1. TiNbRh5Cu2Al5 (P4mm): GGA-PBE (remark: doubtful: it includes the strain energy of another functional's geometry) energy of mixing from Ti2Rh5Cu2Al5 and Nb2Rh5Cu2Al5 in the P4mm structure 4.072 meV/atom